First-principles data

Formula & System & Theory & Remark & ε(+3/+2) − E$_{VBM}$, a-InGa$_3$Zn$_2$O$_8$ [eV] \\
\hline
V_O–N complex near the a-HfO$_2$/a-InGa$_3$Zn$_2$O$_8$ interface & depth in a-HfO$_2$ = 0.1 Å, relative to interface 2 & HSE & one site in one model; a metastable level; the glass itself may hold the carrier; the defect moves or rebonds away from this site; includes a wider rearrangement of the stack; this method missed its lab check & 1.98 \\
In interstitial near the amorphous Al$_2$O$_3$/amorphous InGa$_3$Zn$_2$O$_8$ interface & 2.8 Å into the amorphous InGa3Zn2O8 from interface 1, bonded to 6 O at charge +3, bonded to 1 Ga + 3 O at charge +1 & TASK & one site in one model; a metastable level in HSE06; the glass itself may hold the carrier; includes a wider rearrangement of the stack; not converged with the cell's size; the same calculation in HSE06 missed its lab check & 2.22 \\